(0001)-oriented 4H-SiC whose topmost Si atoms each carry one chemisorbed H, reaction RuO4 → RuO3(H)* + O(H)* (in which its Ru-O bond parts, with what it took from the surface in brackets), A = 0.98 nm² per cell; r2SCAN+rVV10 (remark: a structure isn't fully relaxed; on the hexagonally stacked one of this polytype's two terraces); length of the new O-Si bond in the product (shorter of two): 1.63 Å; length of the new O-Si bond in the product (longer of two): 1.67 Å; length of the new O-H bond in the product (shorter of two): 0.96 Å; length of the new O-H bond in the product (longer of two): 0.97 Å
amorphous SiO2 with 4.1 OH per nm², reaction C4H10O3P* + H* → BuPO3H2 at a full inhibitor layer of butylphosphonic acid (bound by BuPO3H2 + OH* → PC4H10O3* + H2O; 3.4 per nm²), 1.45 nm² cell; r2SCAN+rVV10 (remark: one patch of a glass that a learned potential made; other bonds change too; the slab has a lower form); length of the new O-Si bond in the product: 1.67 angstrom
otherwise H-covered Si(110), reaction H2O(g) → OH* + H* (dissociative adsorption) at two bonded surface atoms (bare Si and bare Si), 1.25 nm² cell; r2SCAN+rVV10; O-Si bond length of the newly formed bond in the product: 1.66 angstrom; H-Si bond length of the newly formed bond in the product: 1.50 angstrom